At the r²SCAN level, Ag2SrO3 (Pmmn, no. 59) shows a DOS(E_F) of 0.24 per eV per atom.
At the r²SCAN level, OsYbB2 (Pnma, no. 62) shows a DOS(E_F) of 0.22 per eV per atom.